Computed values

hybrid DFT (HSE06) gives La2Zn2GeSn (P-6m2) a D(E) averaged from about 0.2 eV below to about 0.2 eV above EF of 0.546 states/eV per atom, a polycrystalline shear modulus in the Voigt-Reuss-Hill approximation of 51.85 GPa, an isotropic Young's modulus in the Voigt–Reuss–Hill (VRH) scheme of 124.5 GPa, a stiffness matrix element C11 of 155.5 GPa, a stiffness matrix element C12 of 43.28 GPa and a stiffness matrix element C13 of 35.03 GPa.

SCAN gives LiNi (R-3m) (on the lattice of MgNi) a D(E) averaged from about 0.2 eV below to about 0.2 eV above EF of 0.406 states/eV per atom, a spin polarization around the Fermi energy of -32.28 % and a maximum atom-resolved spin moment of 0.696 μ_B.

HSE12s+SOC predicts that ZnGeSb (P-3m1) has a D(E) averaged from about 0.2 eV below to about 0.2 eV above EF of 0.138 states/eV per atom.

hybrid DFT (HSE06) gives PdCu5 (P-62m) (using the PdZn5 cell parameters) a D(E) averaged from about 0.2 eV below to about 0.2 eV above EF of 0.264 states/eV per atom.

DFT-PBEsol gives PtAu5 (C2/m) (external pressure of 12 GPa) a D(E) averaged from about 0.2 eV below to about 0.2 eV above EF of 0.340 states/eV per atom.

DFT (r2SCAN) predicts that TaSiP (P4/nmm) (using the TaSiAs cell parameters) has a D(E) averaged from about 0.2 eV below to about 0.2 eV above EF of 0.237 states/eV per atom, an isotropically averaged Drude plasma energy of 2.523 eV, a ħω_p,ab of 2.569 eV, a ħω_p,c of 2.427 eV, an orientationally averaged ρλ figure of merit of 33.53 10⁻¹⁶ Ω m² and an in-plane ρ0 × λ (⊥ c) of 31.40 10⁻¹⁶ Ω m².

AM05 predicts that Ti3VC2Si2 (Pm) (remark: doubtful: the average over energy may be far from the value at the Fermi level itself, and can even change the other way) has a D(E) averaged from about 0.2 eV below to about 0.2 eV above EF of 0.567 states/eV per atom.

PBEsol+SOC predicts that MnCo2Pd (P4mm) (at 3 GPa) has a D(E) averaged from about 0.2 eV below to about 0.2 eV above EF of 0.767 states/eV per atom, a maximum atom-resolved spin moment of 3.478 μ_B and a maximum absolute site-resolved orbital moment m_orb of 0.086 μ_B.

DFT (LDA) predicts that HfTaNbC3 (I4mm) has a D(E) averaged from about 0.2 eV below to about 0.2 eV above EF of 0.309 states/eV per atom.

DFT (r2SCAN) predicts that CGe2Si7 (R3m) has a D(E) averaged from about 0.2 eV below to about 0.2 eV above EF of 0.034 states/eV per atom.

GAM gives Ba2YZrO6 (C2/m) (biaxially strained by -1.2% in the (001) plane) a D(E) averaged from about 0.2 eV below to about 0.2 eV above EF of 1.032 states/eV per atom, a strain energy of 3.128 meV atom⁻¹ and a mean in-plane stress σ∥ (positive = tensile) of -2.242 GPa.

HISS predicts that Mo5Sn (Cmmm) (using the Ta5Sn cell parameters) has a D(E) averaged from about 0.2 eV below to about 0.2 eV above EF of 0.702 states/eV per atom.